Computed values

CaZn₃W₄O₁₆ (P2, No. 3) / r2SCAN / min. optical phonon freq. at Γ (imag. as negative): 64.79 cm^-1 / mean high-frequency relative permittivity: 4.615 / directionally averaged long-wavelength refractive index: 2.148
Sc₃Y₂Al₂N₇ (R3̄m, No. 166) / M08-SO / theoretical lowest direct bandgap: 4.803 eV